Simulation summary

r²SCAN+rVV10 gives the band of the O-H stretch of weakly hydrogen-bonded OH bonded to Si (one mode per cell) at the reacting site after the step Zn-O-H* + Hf(NMe2)4 → Zn-O-Hf(NMe2)3* + HNMe2 (earlier: ZnMe2 binds at O-H and loses Me as CH4, then H2O replaces the grafted group's Me with OH, releasing CH4) on α-cristobalite SiO2(101) with a single-silanol density of 4.9 nm⁻² (1.6 nm² cell) (remark: such values missed their lab check in r2SCAN+rVV10; the product may have lower forms) a vibrational frequency in the harmonic approximation of 3627 cm-1 and an ω_harm (D in place of H) of 2642 cm-1.